Calculated properties

[HSE06] ordered In0.25Al0.75N (space group P3m1), +3% axial strain along [0001] at fixed cross-section: calculated band gap E_g = 2.27 eV